Calculated properties

With BEEF-vdW, we obtain for Ca6SiGeO2 (Fm-3m) a bulk modulus of 56 GPa.

With DFT-HSE06, we obtain for V4MoRh5 (P4/mmm) a bulk modulus of 275 GPa.

With DFT-r2SCAN, we obtain for HfVSn2O8 (Immm) a bulk modulus of 221 GPa.

With PET-OMat-S (machine-learned potential), we obtain for MnFe2Ni (R-3m) a bulk modulus of 83 GPa.

Calculations on Cs2AgAs (Cmcm) with DFT-HSE06 (remark: doubtful: the result may have an error that comes from the set-up or the analysis) yield a bulk modulus of 13 GPa.

Calculations on MgFe6P4 (P-6m2) with HISS yield a bulk modulus of 252 GPa.

Calculations on Ti3Pt2PdZn2Al (Amm2) with DFT-PBEsol yield a bulk modulus of 172 GPa.

Calculations on CsCrTe2 (R-3m) with SevenNet-0 (machine-learned potential) yield a bulk modulus of 26 GPa.

Calculations on LiTaCoGa (F-43m) with DFT-PBEsol yield a bulk modulus of 170 GPa.

Calculations on Ag3AuO6 (P1) with SevenNet-l3i5 (machine-learned potential) yield a bulk modulus of 63 GPa.

With DFT-r2SCAN, we obtain for Zr2PtPd (Pmn2_1) a bulk modulus of 162 GPa.

With DFT-r2SCAN, we obtain for Ba3MgO (Pm-3m) a bulk modulus of 28 GPa.

Calculations on RbCaBrI2 (P2_1/m) with MACE-MPA-0 (machine-learned potential) yield a bulk modulus of 9 GPa.

With SevenNet-0 (machine-learned potential), we obtain for Sc3Pd2Al3Ga (P-6) a bulk modulus of 97 GPa.

With DFT-PBEsol, we obtain for Ag2Cr2TiSe6 (P-31m) a bulk modulus of 71 GPa.

With PET-OMat-S (machine-learned potential), we obtain for Sc5Sb3PSe (Cm) a bulk modulus of 71 GPa.

With PET-OMat-S (machine-learned potential), we obtain for SrAg4Ge2 (Cmmm) a bulk modulus of 61 GPa.

Calculations on ZrSe2 (Fd-3m) with DFT-PBEsol yield a bulk modulus of 37 GPa.

With DFT-PBEsol, we obtain for Ti4Ru5Ge (P4/mmm) a bulk modulus of 237 GPa.

Calculations on Ba2AuCu (Fm-3m) with PET-OMAD-S (machine-learned potential) yield a bulk modulus of 32 GPa.

Calculations on NiPt3Ge2 (Pmc21) with DFT-PBEsol yield a bulk modulus of 189 GPa.

Calculations on ScNi2Ag (P4/mmm) with DFT-HSE06 yield a bulk modulus of 133 GPa.

Calculations on Au3Ag3Al2 (P-62m) with PET-OMat-S (machine-learned potential) yield a bulk modulus of 108 GPa.

Calculations on Mn3Ni (I4/mmm) with DFT-PBEsol (remark: doubtful) yield a bulk modulus of 195 GPa.